Simulation summary

crystal  system  theory  remark  oxygen K-edge photoabsorption onset (defined by σ reaching 0.25 Mb) [eV]  center of gravity of the O K-edge absorption from 528 to 548 eV [eV]  1st peak energy in O K-XANES (of 3 peaks) [eV]  O K-edge NEXAFS peak energy (2nd peak out of 3) [eV]  O K-edge XAS peak energy E_peak (3rd of 3) [eV]
a-InGaZnO4  O atom (neighbours Ga at 1.85 Å (which has 4 O), Zn at 1.90 Å (4 O), In at 2.26 Å (6 O), In at 2.32 Å (6 O)), defect-free, quenched sample 8, 1 eV broadening, energy scale calibrated to ZnO's measured peak  LAK with a full core hole on r2SCAN geometries  such values missed their lab check; a learned potential made the glass  532.44  538.60  534.1  538.0  544.7